AgGaCl3Br (space group P1)
functional: DFT-LDA
formation energy: -1.01 eV per atom